According to r2SCAN meta-GGA, cubic LaO3Ti has a ρ_calc of 6.40 g/cc, an E_hull (compound itself excluded from the hull) of 43 meV/atom, an energy of cohesion of 6.90 eV atom⁻¹ and a DOS at the Fermi level of 0.41 per eV per atom.

At the r2SCAN meta-GGA level, Ca3Pd2Sn2 intermetallic in Pbcm shows a net spin moment of 0.00 μB per atom.

At the r2SCAN+rVV10 level, the (10-1) surface of Hg8Zn3MnTe12 in P1 shows a surface energy σ of 0.40 J/m².

According to r2SCAN meta-GGA, CsBiO2 in C2/c has an elastic shear modulus of 12 GPa and a Young modulus of 31 GPa.

At the r2SCAN+rVV10 level, the (10-1) surface of ScSe3 in P21/m shows a surface energy σ of 0.28 J/m².

According to the study of adsorption in HSE06+D4 (starting from r2SCAN's structures), the (11-22) face of zirconium oxide Zr2O in P312 has a HSE06+D4 adsorption energy of hydrogen of -1.47 eV.

At the r2SCAN meta-GGA level, Fe5Ga intermetallic in C2/m shows a net spin moment of 2.10 μB per atom.

According to a calculation of effective masses (r2SCAN on HSE06's structure, without spin-orbit coupling), the barium indium oxide Ba3In2O6 in I4/mmm has an electron DOS mass of 0.41 mₑ, a hole density-of-states effective mass of 2.27 mₑ, an average hole effective mass of 1.01 mₑ, a minimum CB to CB+1 separation ΔE_min around the CBM of 1.55 eV, a lightest principal electron mass of 0.31 mₑ and a largest principal value of the conduction-band effective mass tensor of 0.87 mₑ.